* Ge:Zn (Fd-3m, [Zn] = 6.8×10²⁰ cm⁻³, 1.56% of Ge sites), periodic dopants in the neutral charge state, undoped r2SCAN lattice vectors, spin-orbit effects omitted, bottom of the conduction band taken at L: TASK on r2SCAN geometries (remark: not checked against measurements) EV − EF (undoped host with the same number of holes in jellium) 0.539 eV
* hexagonal lanthanum(III) oxide (space group P-3m1, No. 164), titanium-on-lanthanum substitution (TiLa), total magnetic moment 1 μB for q = 0 and 0 μB for q = -1, metastable configuration at q = -1: DD-r2SCAN (remark: a lower electronic state was found; from an extrapolated curve; such barriers missed their lab check, and real ones can be far lower) classical barrier for electron capture at charge state 0 (configuration-coordinate diagram) 0.06 eV, activation barrier for capture of an electron at charge 0, Marcus model 0.08 eV